Crystal & Case & Theory & Remark & ¹¹⁵In quadrupolar coupling constant C_Q [MHz] & Asymmetry η$_{Q}$ of the quadrupole coupling tensor \\
\hline
amorphous oxide of In and Ga in the atomic ratio 1:5 & In atom (bonded to 5 O; to 4 O without the defect; 3.26 Å from the defect) at an O vacancy (charge +2; the missing O was bonded to 1 In and 2 Ga; nearest metals In at 1.9 Å, Ga at 2.0 Å, Ga at 2.6 Å, Ga at 2.7 Å and In at 3.3 Å) & r2SCAN & such values missed their lab check, which had only other elements; a learned potential made the glass; includes a lasting rearrangement of the glass & -241 & 0.65 \\